According to r2SCAN, tetragonal Zn₂Ga₂Sn (I4/mmm) has an atomic volume of 19 Å³ per atom.